r2SCAN+rVV10, for the best-conducting or the mean polarisation gives YHF (space group R-3m) a lowest plasmon energy for the most conductive or the average polarisation of 3.92 eV.
PBEsol, for the best-conducting or the mean polarisation predicts that CaZnGa (space group P-6m2) (wavelength: 574, thickness: 10) has a lowest plasmon energy for the most conductive or the average polarisation of 12.03 eV.
r2SCAN+rVV10, for the best-conducting or the mean polarisation gives Zn2Ba2Sb3 (space group I4/mmm) (remark: above a zero of ε1 at 1.21 eV that is too damped to count) a lowest plasmon energy for the most conductive or the average polarisation of 11.50 eV.
r2SCAN, for the best-conducting or the mean polarisation predicts that Al2Y (space group P63/mmc) has a lowest plasmon energy for the most conductive or the average polarisation of 14.48 eV.
r2SCAN+rVV10, for the best-conducting or the mean polarisation predicts that Zr2SiSb3 (space group P4/nmm) has a lowest plasmon energy for the most conductive or the average polarisation of 17.19 eV.
r2SCAN, for the best-conducting or the mean polarisation predicts that AlCu2Sr (space group R-3m) has a lowest plasmon energy for the most conductive or the average polarisation of 11.21 eV.
r2SCAN, for the best-conducting or the mean polarisation gives Rh2Ba2I (space group P63/mmc) a lowest plasmon energy for the most conductive or the average polarisation of 10.13 eV.
r2SCAN, for the best-conducting or the mean polarisation gives Bi4Ba3RbO12 (space group Im-3m) a lowest plasmon energy for the most conductive or the average polarisation of 1.84 eV.